DFT results

Formula	Functional	Intra-adsorbate C–C bond length [Å]	Intramolecular Mo–H bond length of the adsorbed species [Å]	Intramolecular Mo–F bond length of the adsorbed species [Å]	Longest Mo-O bond length in the adsorbate [Å]
MoO2(C2H4)F/Mo(110) adsorption system	rev-vdW-DF2	1.49	2.01	1.91	2.13